{"formula": "YbAl2Ge2", "case": "(0001) film, about 14 Å thick, with Cd for the outermost Al", "xc": "PBEsol", "work function [eV]": 4.12}
{"formula": "Mo2ReS5Te", "sg": "Cm", "case": "antimony on the tellurium site, 1 in 4", "xc": "r2SCAN+D3(BJ)", "substitution energy [eV]": -0.20}
{"formula": "NbMo2", "sg": "P-3m1", "case": "(10-10)-oriented surface, 15.5 Å film", "xc": "mBEEF", "work function [eV]": 3.87}
{"formula": "PdAuSnSb", "case": "(11-20) film, about 8 Å thick, with Si for the outermost Sn", "xc": "r2SCAN", "work function [eV]": 4.68}